Simulation summary

| compound | space group | method | remark | result |
|---|---|---|---|---|
| Sn5CaTe6 | C2/m | HSE06 + spin-orbit coupling | - | undoped conductivity over relaxation time (third, 300 K) 1.7e-05 ×10¹⁸ per Ω m s; undoped conductivity over relaxation time (third, 600 K) 0.014 ×10¹⁸ per Ω m s; undoped conductivity over relaxation time (third, 900 K) 0.23 ×10¹⁸ per Ω m s |
| BaPd | Cmcm | r2SCAN + spin-orbit coupling | The undoped crystal's own electrons and holes change the coefficient by 10 μV/K or more up to 10²⁰ per cm³ at 300 K, up to 10²¹ at 600 K and up to 10²¹ at 900 K, and the second set's often at heavier doping and lower temperature too. Those values hang on the overlap, and on giving electrons and holes the same relaxation time | undoped conductivity over relaxation time (300 K) 46 ×10¹⁸ per Ω m s; undoped conductivity over relaxation time (600 K) 53 ×10¹⁸ per Ω m s; undoped conductivity over relaxation time (900 K) 65 ×10¹⁸ per Ω m s |
| SnPtSe | Pca2_1 | HSE06 + spin-orbit coupling | - | undoped conductivity over relaxation time (a, 600 K) 0.012 ×10¹⁸ per Ω m s; undoped conductivity over relaxation time (a, 900 K) 0.20 ×10¹⁸ per Ω m s; undoped conductivity over relaxation time (b, 600 K) 0.014 ×10¹⁸ per Ω m s; undoped conductivity over relaxation time (b, 900 K) 0.26 ×10¹⁸ per Ω m s; undoped conductivity over relaxation time (c, 600 K) 0.014 ×10¹⁸ per Ω m s; undoped conductivity over relaxation time (c, 900 K) 0.24 ×10¹⁸ per Ω m s |
| PrTeCl | P4/nmm | r2SCAN + spin-orbit coupling | The undoped crystal's own electrons and holes change the coefficient by 10 μV/K or more up to 10¹⁸ per cm³ at 600 K and up to 10¹⁹ at 900 K, and the second set's often at heavier doping and lower temperature too. Those values hang on the gap, and on giving electrons and holes the same relaxation time. r2SCAN usually makes a gap too narrow. In the DFT code and without spin-orbit coupling, HSE06 gives these bands a gap of 1.01 eV | undoped conductivity over relaxation time (300 K) 0.00020 ×10¹⁸ per Ω m s; undoped conductivity over relaxation time (600 K) 0.043 ×10¹⁸ per Ω m s; undoped conductivity over relaxation time (900 K) 0.33 ×10¹⁸ per Ω m s |